Simulation summary

crystal & space group & case & method & electronic density of states at the Fermi energy, N(E$_F$) [states/(eV atom)] \\
\hline
tetragonal Pt$_2$Si & #139 & free-standing 1.89 nm thick (001) film, 13-layer slab, Si-terminated on both sides & PBEsol + non-self-consistent spin-orbit coupling on rescaled r2SCAN geometries & 0.435 \\
orthorhombic NiSi & #62 & randomly placed Ir atoms on Ni sites, c = 3.1/100 per lattice site, or 6% relative to Ni sites only & r2SCAN on PBEsol geometries & 0.26 \\